Q: What does the Boltzmann equation for a metal (r2SCAN, scaled by Ziman's formula, with PBEsol's spin-orbit correction) give for Ni3PtZn4 in P4/mmm (spin-orbit: if heavy)?
A: The ρ_ph(77 K) from Ziman's formula (r2SCAN, with any SOC correction) is 0.78 micro-ohm cm.

Q: What does r2SCAN give for AgMgGaSe3 (0 1 0) in Cm?
A: The specific surface energy is 0.34 J/m^2.

Task: estimate the HSE06, on the structure from r2SCAN+U, of the electrons alone, at long wavelengths result for LaGdCuTiO6 in Pc.
Answer: optical birefringence 0.072 and index of refraction (n) 2.228

Q: What does PBEsol give for Au5Pb in P6/mmm?
A: The bulk elastic modulus is 123 GPa.

Q: What does HSE06 give for Li2MgHfNb2W3O18 in P1?
A: The calculated band-gap energy is 4.49 eV.

Task: estimate the r2SCAN result for BaCaMgTe3 in R3m.
Answer: ΔE_f -1.59 eV/atom

Task: estimate the PBEsol result for BaCuGe (10-13) in P6_3/mmc.
Answer: specific surface energy 0.69 J/m^2

Task: estimate the r2SCAN+U result for Fe2WO6 in P4_2/mnm (remark: without LO-TO splitting).
Answer: highest optical phonon frequency at Γ 851 cm⁻¹

Q: What does r2SCAN+rVV10 give for Hg3W8Se16 in P-3m1?
A: The density ρ is 9.04 g/cm3, the energy relative to competing phases is 33 meV/atom and the atomization energy per atom is 4.68 eV/atom.

Q: What does r2SCAN give for Lu4Sc9Si2S11 in P-1?
A: The net spin moment is 0.00 Bohr magnetons per atom.

Q: What does r2SCAN+rVV10 give for In4TeSe2 in Pnnm?
A: The lattice thermal conductivity κ_a at room temperature from r2SCAN BTE calculations is 0.54 W m⁻¹ K⁻¹, the lattice contribution to the thermal conductivity along b at room temperature (Boltzmann transport, r2SCAN meta-GGA) is 0.71 W m⁻¹ K⁻¹, the lattice thermal conductivity κ_L in the c direction at room temperature from the phonon BTE with the r2SCAN functional is 1.20 W m⁻¹ K⁻¹, the r2SCAN BTE mean free path Λ_50 at 50% thermal conductivity accumulation at room temperature is 22.3 nm, the direction-averaged phonon thermal conductivity of the isotopically pure crystal at room temperature from the Boltzmann transport equation with r2SCAN is 0.82 W m⁻¹ K⁻¹ and the proportion of heat-carrying phonon scattering due to four-phonon interactions in an r2SCAN BTE calculation at room temperature is 15.2 %.

Task: estimate the r2SCAN+rVV10 result for Li4Ti4Ni5Ge5 in I-4.
Answer: ΔE_f -0.61 eV/atom

Task: estimate the r2SCAN+rVV10 result for InAlP2 in I-42d.
Answer: ΔE_f -0.54 eV/atom

Task: estimate the r2SCAN, for the best-conducting or the mean polarisation result for Cu14ZnSi4 in I-42d.
Answer: energy ħω_pl of the lowest plasma resonance (highest-conductivity or mean polarisation) 17.01 eV

Task: estimate the r2SCAN+rVV10 result for Li2BaSiTe4 in I-42m.
Answer: ΔE_f -1.05 eV/atom

Task: estimate the HSE06 result for CsHTe in P4/nmm.
Answer: calculated band-gap energy 2.52 eV

Task: estimate the r2SCAN result for the (120) surface of Hf3Ge in P42/n.
Answer: specific surface energy 1.93 J/m^2

Task: estimate the r2SCAN+rVV10 result for Mo2Te3Se in Pm.
Answer: ΔE_f -0.40 eV/atom

Q: What does HSE06 give for LiSbSe2 in Fd-3m (carriers: both)?
A: The smallest HSE06 direct gap between the top two valence bands near the band edge is 0.23 eV and the heaviest HSE06 effective mass m* of either carrier type along any direction is 0.75 mₑ.

Q: What does r2SCAN+U give for CuPd4O5 in Cccm?
A: The shear modulus μ is 39 GPa and the elastic modulus (E) is 109 GPa.

Task: estimate the r2SCAN result for Cu2MgTiS4 in I-4.
Answer: net spin moment 0.00 Bohr magnetons per atom

Task: estimate the r2SCAN result for Fe5CoB2 (0 0 1) in Pmmm.
Answer: specific surface energy 2.72 J/m^2

Task: estimate the r2SCAN result for stannite Cu2CdGeSe4 (0 0 1).
Answer: specific surface energy 0.31 J/m^2

Q: What does HSE06 with spin-orbit coupling give for GeSb4Se4 in P-3m1?
A: The energy gap E_g from HSE06 with spin-orbit interaction is 0.20 eV and the signed inversion gap at the HSE06 level (positive if normal, negative if inverted) is -0.75 eV.

Q: What does HSE06 give for Sn2As3P in Pbam?
A: The atomic volume is 27.2 Å³/atom.

Q: What does r2SCAN give for Ni2Cu3Zn4Ga (1 1 0) in P4/mmm (no spin)?
A: The WF is 4.80 eV.

Q: What does r2SCAN give for MnFe2 in Fd-3m?
A: The ΔE_f is 0.13 eV/atom.

Q: What does r2SCAN+rVV10 give for In6HfS8 in Fm-3m?
A: The bulk elastic modulus is 56 GPa.

Task: estimate the HSE06 result for Hf2(CN2)N2 in P-3m1.
Answer: calculated band-gap energy 3.54 eV

Task: estimate the r2SCAN result for KZnGa3P4 in P3m1.
Answer: ΔE_f -0.51 eV/atom

Task: estimate the Boltzmann equation in PET-MAD, on a structure that the potential relaxed and DFT didn't result for KAl2GeAs in P-3m1 (temperature: 300).
Answer: average lattice thermal conductivity at room temperature from the Boltzmann transport equation with a machine-learned potential 5.54 W m⁻¹ K⁻¹, largest principal value of the lattice thermal conductivity tensor at room temperature (machine learning interatomic potential, phonon BTE) 7.22 W m⁻¹ K⁻¹, lattice contribution to the thermal conductivity at room temperature, minimized over direction (Boltzmann equation, ML interatomic potential) 2.19 W m⁻¹ K⁻¹, highest-to-lowest directional ratio of lattice thermal conductivity κ_l at room temperature obtained by solving the BTE with a machine learning potential (MLP) 3.30, mean phonon thermal conductivity κ_ph at room temperature for isotopically pure material (Boltzmann transport, machine-learned force field) 5.65 W m⁻¹ K⁻¹ and mode-averaged relative phonon linewidth ⟨Γ/ω⟩ (MLFF + BTE, 300 K) 1.47 %

Q: What does MS2 give for MgMn4Be10As10 in C2/m?
A: The density ρ is 4.70 g/cm3.